DFT results

formula; symmetry; case; theory; remark; result
WSi2; I4/mmm; cleavage on the (101) plane, C11b structure, cut between atomic planes 0.98 Å apart, with Si outermost on both sides; DFT-r2SCAN; -; "rigid separation energy (at a rigid opening of 1.05 Å) 3.412 J/m²; rigid separation energy (at a rigid opening of 1.4 Å) 4.076 J/m²; rigid separation energy (at a rigid opening of 1.9 Å) 4.450 J/m²; rigid separation energy (at a rigid opening of 2.6 Å) 4.664 J/m²; rigid separation energy (at a rigid opening of 3.6 Å) 4.789 J/m²; rigid separation energy (rigidly separated, far apart) 4.846 J/m²"
Sb2Te3; R-3m; cleavage on the (0001) plane, tetradymite structure, cut between atomic planes 2.98 Å apart, with Te outermost on both sides; r2SCAN+rVV10; -; "rigid separation energy (at a rigid opening of 0.15 Å) 0.004 J/m²; rigid separation energy (at a rigid opening of 0.3 Å) 0.014 J/m²; rigid separation energy (at a rigid opening of 0.45 Å) 0.028 J/m²; rigid separation energy (at a rigid opening of 0.6 Å) 0.046 J/m²; rigid separation energy (at a rigid opening of 0.8 Å) 0.071 J/m²; rigid separation energy (at a rigid opening of 0.96 Å) 0.092 J/m²"
Co; P6_3/mmc; cleavage through a sheet of Si on Co sites in the (0001) plane, silicon sheet concentration 4.78/nm², equivalent to 1 in every 4 primitive planar cells, neutral supercell, split at an interlayer distance of 1.98 Å; DFT-PBEsol; -; "rigid separation energy (at a rigid opening of 0.25 Å) 0.411 J/m²; rigid separation energy (at a rigid opening of 0.45 Å) 1.046 J/m²; rigid separation energy (at a rigid opening of 0.51 Å) 1.254 J/m²; rigid separation energy (at a rigid opening of 0.65 Å) 1.734 J/m²; rigid separation energy (at a rigid opening of 0.9 Å) 2.518 J/m²; rigid separation energy (at a rigid opening of 1.4 Å) 3.631 J/m²"
HfSi2; Cmcm; cleavage on the (001) plane, C49 structure, axes c < a < b, cut between atomic planes 1.82 Å apart, with Hf and Si outermost on both sides; DFT-r2SCAN; -; "rigid separation energy (at a rigid opening of 0.15 Å) 0.126 J/m²; rigid separation energy (at a rigid opening of 0.3 Å) 0.446 J/m²; rigid separation energy (at a rigid opening of 0.45 Å) 0.879 J/m²; rigid separation energy (at a rigid opening of 0.52 Å) 1.098 J/m²; rigid separation energy (at a rigid opening of 0.6 Å) 1.347 J/m²; rigid separation energy (at a rigid opening of 0.8 Å) 1.910 J/m²"
Si; Fd-3m; cleavage through a sheet of Sb on Si sites in the (111) plane, 1.95 Sb per nm² or 1 per 4 primitive cells of the plane, neutral cell, cut between atomic planes 2.36 Å apart; DFT-r2SCAN; -; "rigid separation energy (at a rigid opening of 2.2 Å) 2.567 J/m²; rigid separation energy (rigidly separated, far apart) 2.682 J/m²"
TaN; P-6m2; cleavage on the (0001) plane, WC-type, cleaved between atomic layers 1.44 Å apart to give Ta- and N-terminated surfaces; DFT-r2SCAN; r2SCAN probably overstates the clean faces' magnetism; "rigid separation energy (at a rigid opening of 1.05 Å) 7.652 J/m²; rigid separation energy (at a rigid opening of 1.4 Å) 9.338 J/m²; rigid separation energy (at a rigid opening of 1.9 Å) 10.571 J/m²; rigid separation energy (at a rigid opening of 2.6 Å) 11.302 J/m²; rigid separation energy (at a rigid opening of 3.6 Å) 11.558 J/m²; rigid separation energy (rigidly separated, far apart) 11.664 J/m²"
Cu; Fm-3m; cleavage through a sheet of Os on Cu sites in the (111) plane, 4.52 Os per nm² or 1 per 4 primitive cells of the plane, neutral cell, cut between atomic planes 2.06 Å apart; DFT-r2SCAN; -; "rigid separation energy (at a rigid opening of 0.25 Å) 0.333 J/m²; rigid separation energy (at a rigid opening of 0.45 Å) 0.825 J/m²; rigid separation energy (at a rigid opening of 0.65 Å) 1.335 J/m²; rigid separation energy (at a rigid opening of 0.9 Å) 1.890 J/m²; rigid separation energy (at a rigid opening of 1.4 Å) 2.661 J/m²; rigid separation energy (at a rigid opening of 2.2 Å) 3.237 J/m²"
WC; P-6m2; cleavage on the (0001) plane, WC-type, cleaved between atomic layers 1.42 Å apart to give C- and W-terminated surfaces; DFT-r2SCAN; -; "rigid separation energy (at a rigid opening of 0.15 Å) 0.428 J/m²; rigid separation energy (at a rigid opening of 0.3 Å) 1.468 J/m²; rigid separation energy (at a rigid opening of 0.45 Å) 2.829 J/m²; rigid separation energy (at a rigid opening of 0.55 Å) 3.809 J/m²; rigid separation energy (at a rigid opening of 0.6 Å) 4.302 J/m²; rigid separation energy (at a rigid opening of 0.8 Å) 6.179 J/m²"
IrAl; Pm-3m; cleavage on the (100) plane, cut between atomic planes 1.50 Å apart, with Al outermost on one side and Ir on the other; DFT-r2SCAN; -; "rigid separation energy (at a rigid opening of 1.05 Å) 3.285 J/m²; rigid separation energy (at a rigid opening of 1.4 Å) 4.318 J/m²; rigid separation energy (at a rigid opening of 1.9 Å) 5.391 J/m²; rigid separation energy (at a rigid opening of 2.6 Å) 6.275 J/m²; rigid separation energy (at a rigid opening of 3.6 Å) 6.840 J/m²; rigid separation energy (rigidly separated, far apart) 7.026 J/m²"
Rh; Fm-3m; cleavage through a sheet of Li on Rh sites in the (111) plane, lithium sheet concentration 4.0/nm², equivalent to 1 in every 4 primitive planar cells, neutral supercell, split at an interlayer distance of 2.19 Å; DFT-r2SCAN; -; "rigid separation energy (at a rigid opening of 0.25 Å) 0.395 J/m²; rigid separation energy (at a rigid opening of 0.45 Å) 0.991 J/m²; rigid separation energy (at a rigid opening of 0.49 Å) 1.119 J/m²; rigid separation energy (at a rigid opening of 0.65 Å) 1.621 J/m²; rigid separation energy (at a rigid opening of 0.9 Å) 2.327 J/m²; rigid separation energy (at a rigid opening of 1.4 Å) 3.330 J/m²"
SiC; F-43m; cleavage on the (110) plane, both surfaces Si–C terminated, initial interplanar distance 1.54 Å at the cleavage plane; DFT-r2SCAN; -; "rigid separation energy (at a rigid opening of 1.4 Å) 6.254 J/m²; rigid separation energy (at a rigid opening of 1.9 Å) 7.333 J/m²; rigid separation energy (at a rigid opening of 2.6 Å) 7.889 J/m²; rigid separation energy (at a rigid opening of 3.6 Å) 8.081 J/m²; rigid separation energy (rigidly separated, far apart) 8.130 J/m²"
Al; Fm-3m; cleavage on the (111) plane, interlayer spacing 2.30 Å at the cleavage plane; DFT-r2SCAN; -; "rigid separation energy (at a rigid opening of 0.15 Å) 0.067 J/m²; rigid separation energy (at a rigid opening of 0.3 Å) 0.222 J/m²; rigid separation energy (at a rigid opening of 0.45 Å) 0.417 J/m²; rigid separation energy (at a rigid opening of 0.49 Å) 0.472 J/m²; rigid separation energy (at a rigid opening of 0.6 Å) 0.621 J/m²; rigid separation energy (at a rigid opening of 0.8 Å) 0.870 J/m²"
AlN; P6_3mc; cleavage through a sheet of interstitial He in the (10-10) plane, wurtzite-type, 1 He per 4 planar primitive cells (1.62 at./nm²), electrically neutral cell, fracture through the 1.79 Å gap between atomic planes, Al and N in the outermost layer of each face; DFT-r2SCAN; -; "rigid separation energy (at a rigid opening of 0.25 Å) 0.557 J/m²; rigid separation energy (at a rigid opening of 0.45 Å) 1.375 J/m²; rigid separation energy (at a rigid opening of 0.65 Å) 2.222 J/m²; rigid separation energy (at a rigid opening of 0.9 Å) 3.162 J/m²; rigid separation energy (at a rigid opening of 1.4 Å) 4.470 J/m²; rigid separation energy (at a rigid opening of 2.2 Å) 5.380 J/m²"
BaF2; Fm-3m; cleavage on the (211) plane, fluorite structure, cleaved between atomic layers 1.26 Å apart, both surfaces terminated by Ba and F; DFT-r2SCAN; -; "rigid separation energy (at a rigid opening of 1.05 Å) 0.787 J/m²; rigid separation energy (at a rigid opening of 1.4 Å) 1.053 J/m²; rigid separation energy (at a rigid opening of 1.9 Å) 1.339 J/m²; rigid separation energy (at a rigid opening of 2.6 Å) 1.590 J/m²; rigid separation energy (at a rigid opening of 3.6 Å) 1.769 J/m²; rigid separation energy (rigidly separated, far apart) 1.935 J/m²"
Pt2Si; I4/mmm; cleavage on the (101) plane, cut between atomic planes 1.64 Å apart, with Pt outermost on both sides; DFT-r2SCAN; -; "rigid separation energy (at a rigid opening of 1.4 Å) 2.521 J/m²; rigid separation energy (at a rigid opening of 1.9 Å) 2.906 J/m²; rigid separation energy (at a rigid opening of 2.6 Å) 3.146 J/m²; rigid separation energy (at a rigid opening of 3.6 Å) 3.253 J/m²; rigid separation energy (rigidly separated, far apart) 3.286 J/m²"
Ir; Fm-3m; cleavage on the (310) plane, interlayer spacing 0.61 Å at the cleavage plane; DFT-r2SCAN; -; "rigid separation energy (at a rigid opening of 0.15 Å) 0.217 J/m²; rigid separation energy (at a rigid opening of 0.3 Å) 0.717 J/m²; rigid separation energy (at a rigid opening of 0.45 Å) 1.342 J/m²; rigid separation energy (at a rigid opening of 0.51 Å) 1.603 J/m²; rigid separation energy (at a rigid opening of 0.6 Å) 1.992 J/m²; rigid separation energy (at a rigid opening of 0.8 Å) 2.818 J/m²"